DFT results

crystal & space group & case & method & remark & result \\
\hline
TaMo₅ & C2/m, monoclinic & - & DFT (r2SCAN) & - & density of states within about 0.4 eV of the Fermi level 0.510 states/eV per atom; shear modulus (Hill average) 119.9 GPa; Young's modulus (Hill average) 312.2 GPa; Poisson's ratio (Hill average) 0.302; longitudinal speed of sound in a polycrystal 6.075 km/s; transverse speed of sound in a polycrystal 3.235 km/s \\
In3P2As & P1 & Si substituting for P (site 1 of 3), 1 in 12 & DFT (r2SCAN) & doubtful & substitution energy 1.8 eV \\